Task: estimate the GGA-PBEsol result for ordered Cd$_{0.5}$Zn$_{0.5}$O in P3m1, No. 156 (+4.5% biaxial strain in the (0001) plane).
Answer: calculated band gap E$_g$ 0.00 eV

Q: What does PBE+D3(BJ) give for VBiO$_2$Se$_2$ in P-6m2, No. 187?
A: The mean atomic volume is 16.5 A^3/atom.